Simulation summary

LiMgFeO3 [C2], tin at the iron position (Sn_Fe), site fraction 1/8 | HSE06 | calculated widest DOS gap near the Fermi level EF: 2.300 eV | net spin magnetization integrated over the cell: 4 μB | highest spin moment of any atom: 4.150 μB
BaSrSi [Pnma], (1 0 0) surface plane, 4.2-Å-thick slab | r²SCAN | ionization energy: 2.25 eV
Mg3IrGa3Ge2 [P31m], antimony at the germanium position (Sb_Ge), site fraction 1/6 | r²SCAN | density of states N(E) averaged over approximately EF ± 0.4 eV: 0.306 states/eV per atom
HfIrAl5 [P4/mmm], niobium at the hafnium position (Nb_Hf), site fraction 1/4 | r²SCAN | substitution energy E_sub: 0.63 eV
HgZn3Se2Te2 [R3m], iron at the zinc position (Fe_Zn) (site 2 of 3), site fraction 1/12 | HSE06 (remark: doubtful: it includes the strain energy of another functional's geometry) | substitution energy E_sub: 0.76 eV
Sb4SiSe7S [R3m] | MN15-L | median energy of optical excitations: 3.707 eV
Cs2NaFeBr6 [I4/mmm], neutral bromine vacancy (V_Br), 30-atom host supercell | DD-RSH-CAM (remark: not the ground state) | calculated HOMO-LUMO gap: 3.132 eV | net spin magnetization integrated over the cell: 14 μB | highest spin moment of any atom: 4.395 μB
Ta5Mn4Fe [P4/mmm] | r²SCAN | magnetic moment per atom: 0.07 μB/atom
Be2SnGeP4 [I-4] | vdW-DF2 | hole conductivity effective mass (directional harmonic mean): 0.262 m0
AlB2-type magnesium diboride, silver at the magnesium position (Ag_Mg), site fraction 1/24 | SevenNet-l3i5 (machine-learned potential) | substitution energy E_sub: 1.84 eV
MoIr2 [I41/amd] | r²SCAN | density of states N(E) averaged over approximately EF ± 0.4 eV: 0.676 states/eV per atom
Co3Pt [I4/mmm], (100) surface, 9.0 Å film | r²SCAN | density of states N(E) averaged over approximately EF ± 0.2 eV: 0.811 states/eV per atom | near-EF spin polarization: -62.34 % | highest spin moment of any atom: 2.132 μB
pyrochlore lanthanum stannate, niobium at the tin position (Nb_Sn), site fraction 1/8 | r²SCAN | net spin magnetization integrated over the cell: 1 μB | highest spin moment of any atom: 0.546 μB
GdH3 (gadolinium trihydride) [P-3c1], neutral hydrogen vacancy (V_H) (12-fold site), 24-atom host supercell | GGA-PBEsol | mean outward displacement of first-shell atoms from the defect site: 0.002 Å | maximum host-atom displacement: 0.389 Å
Y2Pt3Cu [P63/mmc] | GGA-PBEsol | density of states N(E) averaged over approximately EF ± 0.4 eV: 0.426 states/eV per atom
Ti4CoZn3 [P4/mmm] | LDA | density of states N(E) averaged over approximately EF ± 0.4 eV: 0.945 states/eV per atom
La10In3Sb3 [P-62m], neutral native antimony interstitial (Sb_i), 32-atom supercell, referenced to the pure elements | HSE06 (remark: doubtful: it includes the strain energy of another functional's geometry) | formation energy E_f: -2.15 eV
KTlSe2 [I4/mcm], In substituting for Tl, 1 in 8 | HSE06 | calculated widest DOS gap near the Fermi level EF: 1.982 eV | calculated HOMO-LUMO gap: 1.982 eV
MgZn3Si2O8 [C2] | B3LYP | calculated widest DOS gap near the Fermi level EF: 5.310 eV | calculated HOMO-LUMO gap: 5.310 eV
BaNiO3 (barium nickelate) [P63mc], (11-20) surface plane, 11.2-Å-thick slab | HSE06 | electron affinity χ: 3.73 eV
MnCoPd3Ni3 [P4mm], titanium at the manganese position (Ti_Mn), site fraction 1/4 | r²SCAN | substitution energy E_sub: -0.76 eV
SrLu2O4 [Cmcm], In substituting for Sr, 1 in 4 | GGA-PBEsol | net spin magnetization integrated over the cell: 0.944 μB | highest spin moment of any atom: 0.177 μB
Sr2Fe2OSe2F2 [I4/mmm], (1 0 0) surface plane, 4.0-Å-thick slab | HSEsol | electron affinity χ: 3.38 eV
Ca2HgBr6 [C2/m] | MACE-MPA-0+D3(BJ) (machine-learned potential) | lowest ω_opt(Γ) (< 0 if imaginary): 32.33 cm⁻¹